| Formula | Space group | Functional | ΔHf [eV atom⁻¹] | experiment |
|---|---|---|---|---|
| Co2TeO6 | P42/mnm | r²SCAN+U | -1.18 | - |
| orthorhombic Be1 Mo1 P1 | Pnma | r2SCAN | -0.35 | - |
| orthorhombic Ce1 Te1 | Cmcm | PBE | -1.25 | Ce1 Te1 (Fm-3m): formation enthalpy -72 kcal/mol (298 K) |
| orthorhombic Cu2 Na1 Nb1 S4 | Ama2 | r²SCAN+rVV10 | -0.86 | - |
| hexagonal B3 Fe1 O6 | P6_3/m | r²SCAN+U | -2.35 | - |
| Cs3Ni2I7 | I4/mmm | r²SCAN+rVV10 | -1.02 | - |
| monoclinic Ag5 Fe3 Ga2 S10 | Pm | r2SCAN | -0.50 | - |
| Sr2CuUO6 | P2/m | r²SCAN+U | -2.79 | - |
| pseudobrookite Fe2TiO5 | - | r²SCAN+U | -2.27 | formation enthalpy -1753.5 kJ/mol (pseudobrookite, 298 K) |
| trigonal Ga1 K3 Sb3 Zn2 | P31m | r²SCAN+rVV10 | -0.41 | - |
| tetragonal La1 Na1 O6 Ti2 | P4mm | r2SCAN | -3.33 | - |
| rhombohedral Bi1 Fe1 O3 | R3m | r²SCAN+U | -1.51 | - |